First-principles data

| compound | method | shortest distance across the interface [Å] | interface dipole Δ [eV] |
|---|---|---|---|
| cubic YSe(100) grown on trigonal Nd<sub>2</sub>O<sub>2</sub>S(0001) | r2SCAN+rVV10 | 2.18 | 0.45 |
| hexagonal Hf<sub>5</sub>Si<sub>3</sub>(0001) grown on cubic AgBr(111) | r2SCAN+rVV10 | 2.57 | -1.99 |